DFT results

Crystal, System, Functional, Remark, Result
AlCl adsorbed on Pt(111), in-plane cell area 1.29 nm², rev-vdW-DF2, "not checked against measurements; may be far too high, as forms that rebuild the surface were set aside", "mean energy of adsorption per adsorbed species at 9.3 nm⁻² (more negative = stronger binding, zero = unbound) -3.58 eV"
adlayer of cod on Si-terminated IrSi(011) (axes b < a < c), "1.57 nm² cell, cod: 1,5-cyclooctadiene", rev-vdW-DF2, "not checked against measurements; a forced packing, past saturation", "mean energy of adsorption per adsorbed species at 4.4 nm⁻² (more negative = stronger binding, zero = unbound) -0.03 eV"
AlCl adsorbed on Rh(111), in-plane cell area 1.01 nm², optB88-vdW//rev-vdW-DF2, not checked against measurements; lies above a mixture of thinner and denser layers in rev-vdW-DF2, "mean energy of adsorption per adsorbed species at 3.0 nm⁻² (more negative = stronger binding, zero = unbound) -3.37 eV; mean energy of adsorption per adsorbed species at 4.0 nm⁻² (more negative = stronger binding, zero = unbound) -3.40 eV; mean energy of adsorption per adsorbed species at 5.0 nm⁻² (more negative = stronger binding, zero = unbound) -3.40 eV; mean energy of adsorption per adsorbed species at 7.0 nm⁻² (more negative = stronger binding, zero = unbound) -3.50 eV"
CO adsorbed on Ru(0001), in-plane cell area 1.02 nm², r2SCAN+rVV10//rev-vdW-DF2, -, "mean energy of adsorption per adsorbed species at 12.8 nm⁻² (more negative = stronger binding, zero = unbound) -1.94 eV; mean energy of adsorption per adsorbed species at 15.7 nm⁻² (more negative = stronger binding, zero = unbound) -1.63 eV"